Simulation summary

Task: estimate the r2SCAN+rVV10 result for the (01-18) Y$_{3}$CsTe$_{4}$ surface [R-3m, rhombohedral].
Answer: work function φ 2.74 eV